Simulation summary

orthorhombic KLiCu2Cl4 (I222); HSE06; E_form -1.34 eV/atom
triclinic Ge4RuP4 (P1); WC (remark: doubtful: it includes the strain energy of another functional's geometry); E_form -0.26 eV/atom
hexagonal Li3Ba3SbBi2 (P-62m); MACE-MPA-0 (machine-learned potential); E_form -0.80 eV/atom
Rb2Cu2ZrS4 (C2/m); LDA (remark: doubtful: it includes the strain energy of another functional's geometry); E_form -1.22 eV/atom
RuRhAl2 (Fm-3m); PBEsol; E_form -0.91 eV/atom
La6RhSn2 (P-62m); PET-OMat-S (machine-learned potential) (remark: doubtful: it relaxed to a cell whose proportions differ from the given one's by over 8%); E_form -0.60 eV/atom
orthorhombic NiCo2Si2 (Pmma); PBEsol; E_form -0.56 eV/atom
rhombohedral BiSbTe3 (R3m), ultrathin sheet, 1 layer; rev-vdW-DF2; E_form -0.10 eV/atom
rhombohedral Cd5SSeTe3 (R3m); PBEsol; E_form -0.43 eV/atom
Ti4NiPt3Ge4 (P-43m); PBEsol; E_form -0.85 eV/atom
rhombohedral Hf3Ti4C7 (R-3m); r2SCAN+SOC (remark: doubtful: it includes the strain energy of another functional's geometry); E_form -1.04 eV/atom
rhombohedral La6Al7 (R-3m); r2SCAN; E_form -0.42 eV/atom
rhombohedral ordered Ge3.5Si2.5C (R3m); PBEsol; E_form 0.36 eV/atom
monoclinic Li2Ba2ZrS5 (C2/m); r2SCAN+rVV10; E_form -2.09 eV/atom
tetragonal LaCuGa3 (I4mm); PBEsol; E_form -0.58 eV/atom
orthorhombic La3Y2Sc4Ga6 (F222); PET-MAD-S 1.6 (machine-learned potential); E_form -0.55 eV/atom
monoclinic Sc3In2Te6 (C2/m); r2SCAN+rVV10+SOC (remark: doubtful: it includes the strain energy of another functional's geometry); E_form -1.06 eV/atom
orthorhombic SrCa2Te3 (Immm); PBEsol; E_form -1.66 eV/atom
hexagonal HfGe2 (P6222); LDA (remark: doubtful: it includes the strain energy of another functional's geometry); E_form -0.53 eV/atom
TaTiNb4Ge4 (P4/m); PBEsol; E_form -0.55 eV/atom
InGaTe2 (I4/mcm); SevenNet-0 (machine-learned potential); E_form -0.32 eV/atom
FeNb2S6 (C2/m), sheet, 1 layer; r2SCAN (remark: doubtful: it includes the strain energy of another functional's geometry); E_form -0.93 eV/atom
trigonal ZrSiC2 (P3m1); PBEsol; E_form -0.01 eV/atom
hexagonal MgYAg (P-62m); PBEsol; E_form -0.29 eV/atom